First-principles data

TaBaKS₄ in No. 82 by DFT (r2SCAN) => formation energy per atom -1.60 eV per atom
Ti₃Cu₃S₈ in No. 166 by DFT (PBEsol) => formation energy per atom -0.96 eV per atom
BeNi₂Y₂Ge₂ in No. 139 by r2SCAN+rVV10 => formation energy per atom -0.48 eV per atom
NiZr₃Si₃ in No. 12 by DFT (r2SCAN) => formation energy per atom -0.97 eV per atom